Calculated properties

We ran PBE on Mg2HgZnTe4 in C2, #5 and found that its V/N is 34 A^3/atom.
When the V(Al) (q = 0) defect (site 4 of 4) in ordered AlAs0.25Sb0.75 in Cm, #8 (cell size N_atoms = 32) is calculated with HSE06, the total spin magnetic moment of the cell is 1 μ_B and the largest local magnetic moment (spin contribution) is 0.168 μ_B.
We ran LDA on the (100) surface of CoNi2Si6 in I4/mmm, #139 (7.6-Å-thick slab) and found that its work function is 5.1 eV.
We ran PBEsol on the V(Al) (q = 0) defect in LaYAl2O6 in R32, #155 (cell size N_atoms = 40) and found that its calculated largest Eg near the Fermi energy is 4.466 eV and its calculated E_gap (HOMO-LUMO) is 0.000 eV.
We ran PBE on the (11-20) surface of ordered GaP0.5As0.5 in P3m1, #156 (7.8-Å-thick slab) (remark: doubtful: it includes the strain energy of another functional's geometry) and found that its surface energy σ is 0.5 J/m2.
When the (001) surface of orthorhombic strontium stannate in Pnma, #62 (8.7-Å-thick slab) is calculated with PBE, the surface energy σ is 1.1 J/m2.
When Ni3Al4 in C2/m, #12 is calculated with PBEsol (remark: doubtful: it includes the strain energy of another functional's geometry), the formation energy is -0.4 eV per atom.
When the Si(Sb) defect (site 1 of 2) in GaAl4As3Sb2 in Cm, #8 (1 in every 6 substituted) is calculated with r2SCAN, the unit cell dimension a is 7.116 Å, the b is 4.112 Å, the lattice constant c is 17.21 Å, the average distance from the impurity site to the 4 nearest atoms is 2.416 Å and the relative change in volume per atom is -1.967 %.
When the (100) surface of TaWGe2Si2 in C2/m, #12 (4.1-Å-thick slab) is calculated with PBE, the work function is 4.4 eV.
We ran r2SCAN on the O(i) (q = 0) defect in B3 zirconium carbide (cell size N_atoms = 32) and found that its max. displacement of host atoms is 0.139 Å.
When the (100) surface of silver sulfide in Cmcm, #63 (9.3-Å-thick slab) is calculated with PBE (remark: doubtful: it includes the strain energy of another functional's geometry), the surface energy σ is 0.2 J/m2.
When a sheet of ordered GaSe0.625S0.375 in Cm, #8 (1 monolayer) is calculated with HSE06@PBE (remark: doubtful), the conduction band minimum below the vacuum level is 3.5 eV.
We ran r2SCAN on the Br(O) defect (next to 2 Ta and 1 W) in TaWO4 in Cmmm, #65 (x_Br = 12.5%) and found that its density of states within about 0.4 eV of the Fermi energy is 0.356 states/eV per atom.
We ran PBE on the In(Au) defect (site 3 of 3) in Au3Zn in Cmce, #64 (x_In = 4.17%) and found that its unit cell dimension a is 16.99 Å, its b is 5.713 Å, its lattice constant c is 5.692 Å, its average distance from the impurity site to the 12 nearest atoms is 2.919 Å and its relative change in volume per atom is 0.973 %.
When Cr5Te5S3 in Cm, #8 is calculated with r2SCAN (remark: doubtful: it includes the strain energy of another functional's geometry), the formation energy is -0.6 eV per atom.
When a sheet of Mo3WS4Se4 in R3m, #160 (2-layer stack) is calculated with r2SCAN+D3(BJ) (remark: doubtful), the E_vac − E_VBM is 4.7 eV.